formula, space group, system, method, workfunction [eV]
GaPdSc, #62, "(100)-oriented surface, outermost layer Sc, subsurface Sc", DFT-r2SCAN, 2.69
N9ScTi9, #2, "(001)-oriented surface, outermost layer 2 Ti, subsurface 2 N", DFT-r2SCAN, 3.34